Simulation summary

InSr₂Si₂ [Cmmm] / r2SCAN meta-GGA / occupation n_5s per In atom 1.6 / EF-referenced center of mass of the occupied In 5s partial DOS -4.99 eV / occupation n_5p per In atom 2.4 / EF-referenced center of mass of the occupied In 5p partial DOS -1.56 eV / occupation n_3p per Si atom 3.3 / EF-referenced center of mass of the occupied Si 3p partial DOS -2.79 eV
FeLiKBr₅ [C2/c] / r²SCAN+U+rVV10 shifted to the HSE06 gap / theoretical absorption onset relative to the band gap 0.03 eV / optical absorption edge at 10 μm⁻¹ (direct transitions only) 2.65 eV / α_dir(589 nm) 0.00 per μm / maximum theoretical PV efficiency for a 0.5-micrometer-thick absorber (direct absorption only) 12.2 %
MnCa₅S₆ [C2/m] / HSE06 hybrid DFT / theoretical bandgap 3.3 eV
PtHf₄Ge [P4/mcc] / r2SCAN meta-GGA / intensity reflection coefficient at 450 nm 48 % / intensity reflection coefficient at 550 nm 51 % / intensity reflection coefficient at 633 nm 51 % / intensity reflection coefficient at 650 nm 51 %
Dy₂OSeF₂ [P6₃/m] / r2SCAN meta-GGA / me* (∥ ab) 5.2 m0 / electron effective mass along the c axis 1.4 m0
CaHClF₂ [P2₁/m] / HSE06 hybrid DFT / theoretical bandgap 7.2 eV
Mg2AlCr3S8 [R-3m] / r²SCAN shifted to the HSE06 gap / long-wavelength limit of the optical refractive index n∞ 2.50 / ion-clamped dielectric constant 6.27 / optical constant n at 589 nm 2.68 / birefringence in the long-wavelength limit 0.048 / birefringence at a wavelength of 589 nm 0.065 / Abbe coefficient 10
SrLa2Rh2 [C2/m] / r2SCAN meta-GGA / cell volume per atom 31 Å3/atom
Y₃EuS₆ [P2₁/m] / r2SCAN meta-GGA / Drude plasma frequency 0.76 eV / √⟨v_F²⟩ 0.90 ×10⁵ m/s / ρ0λ product 106 ×10⁻¹⁶ Ω m² / minimum plasma energy ħω_p 0.60 eV / ωp,max 0.84 eV / resistivity–mean free path product along the best axis 69.1 ×10⁻¹⁶ Ω m²
V2Co3Pt3 [Pmmm] / r2SCAN meta-GGA / logarithmic derivative of the magnetic moment with respect to volume 1.86 / bulk modulus B 205 GPa
UBa₂K₃Te₆ [C2/m] / r²SCAN+rVV10 / NN U–Te separation 3.02 angstrom / NN Ba–Te separation 3.45 angstrom / NN K–Te separation 3.45 angstrom
Ga₅ZnAg₆ [C2/m] / r2SCAN meta-GGA / Vzz(Zn) -3.46 ×10²¹ V/m² / electric field gradient asymmetry η at the zinc nucleus 0.58 / magnitude of the Zn quadrupole coupling constant 10.2 MHz / highest nuclear quadrupole resonance frequency of zinc 2.90 MHz
PtF4 [P2/c] / r²SCAN+rVV10 shifted to the HSE06 gap / optical absorption edge at 1 μm⁻¹ (direct transitions only) 3.79 eV / theoretical absorption onset relative to the band gap 0.21 eV / optical absorption edge at 10 μm⁻¹ (direct transitions only) 4.34 eV / α_dir(589 nm) 0.00 per μm / maximum theoretical PV efficiency for a 0.5-micrometer-thick absorber (direct absorption only) 0.3 %
GaNiNb [P6₃/mmc] / r2SCAN meta-GGA / absorptive part ε2 of the interband dielectric function averaged from 800 to 2500 nm 29
Er(IO₃)₃·2H₂O [P-1] / r²SCAN+rVV10 / occupation n_2p per O atom 4.9 / mean energy of the filled oxygen 2p states measured from the valence band edge -2.34 eV
ScLi₂O₂F [Pmmn] / HSE06 hybrid DFT / theoretical Eg^dir 6.19 eV / theoretical band-gap energy (incl. SOC) 6.18 eV
Ca3Ni2Sn3 [Cmcm] / r2SCAN meta-GGA / occupation n_3d per Ni atom 9.0 / EF-referenced center of mass of the occupied Ni 3d partial DOS -1.59 eV / occupation n_5s per Sn atom 1.6 / EF-referenced center of mass of the occupied Sn 5s partial DOS -7.34 eV / occupation n_5p per Sn atom 3.5 / EF-referenced center of mass of the occupied Sn 5p partial DOS -2.21 eV
TiGa₄O₈ [C2/m] / r2SCAN meta-GGA / non-SOC r2SCAN band gap 2.99 eV
RhVTi₂ [P4/mmm] / r2SCAN meta-GGA / net magnetic moment μ 0.0 Bohr magnetons per atom
RhCoSrO₆ [P1] / r²SCAN+U / occupation n_3d per Co atom 6.9 / mean energy of the filled cobalt 3d states measured from the valence band edge -3.49 eV / occupation n_4d per Rh atom 6.5 / mean energy of the filled rhodium 4d states measured from the valence band edge -4.44 eV / occupation n_2p per O atom 4.8 / mean energy of the filled oxygen 2p states measured from the valence band edge -2.78 eV
Ba3Sc2Sb4 [C2/m] / r²SCAN+rVV10 shifted to the HSE06 gap / theoretical absorption onset relative to the band gap 0.30 eV / optical absorption edge at 10 μm⁻¹ (direct transitions only) 1.47 eV / α_dir(589 nm) 21 per μm / maximum theoretical PV efficiency for a 0.5-micrometer-thick absorber (direct absorption only) 6.8 %
VRb₂Cl₄F [P4/mmm] / r²SCAN+U+rVV10 / occupation n_4p per Rb atom 6.0 / mean energy of the filled rubidium 4p states measured from the valence band edge -9.12 eV / occupation n_3d per V atom 3.1 / mean energy of the filled vanadium 3d states measured from the valence band edge -1.69 eV / occupation n_3p per Cl atom 5.6 / mean energy of the filled chlorine 3p states measured from the valence band edge -1.97 eV
MnMg₃S₄ [P2/c] / r2SCAN meta-GGA / effective mass mn* for electrons 4° away from the c axis 1.7 m0 / electron effective mass along b 2.9 m0 / me* (4° from a*) 3.2 m0
LaFe2Al9 [P6/mmm] / r2SCAN meta-GGA / net magnetic moment μ 0.0 Bohr magnetons per atom
C₆H₄S₄ [P2₁/c] / r²SCAN+rVV10 / energy separation ΔE to the next valence band 0.00 eV
AgSr₂O₂F [R-3m] / r2SCAN meta-GGA / me* (∥ ab) 1.1 m0 / electron effective mass along the c axis 0.54 m0
SnCu₃Ba₄O₉ [Pm-3n] / r2SCAN meta-GGA / NN Cu–O separation 1.92 angstrom / NN Sn–O separation 2.07 angstrom / NN Ba–O separation 2.82 angstrom
RhNiSc [Imma] / r2SCAN meta-GGA / D(EF) 0.98 per eV per atom
SrCrTiP₃O₁₂ [R3c] / r²SCAN+U / me* (∥ ab) 9.4 m0 / electron effective mass along the c axis 7.5 m0
K4EuGe2Se6 [C2] / r²SCAN+rVV10 shifted to the HSE06 gap / long-wavelength limit of the optical refractive index n∞ 2.11 / ion-clamped dielectric constant 4.47 / optical constant n at 589 nm 2.29 / birefringence in the long-wavelength limit 0.138 / birefringence at a wavelength of 589 nm 0.236 / optical absorption edge at 1 μm⁻¹ (direct transitions only) 2.27 eV
Yb2ZnSe4 [Fd-3m] / r²SCAN+rVV10 / average atomic basin volume of ytterbium from Bader analysis 15.1 Å^3 / average atomic basin volume of zinc from Bader analysis 15.0 Å^3 / average atomic basin volume of selenium from Bader analysis 33.7 Å^3
CuCo₄Hf [F-43m] / r2SCAN meta-GGA / magnetization 0.90 T / spin polarization ratio at the Fermi level -56 %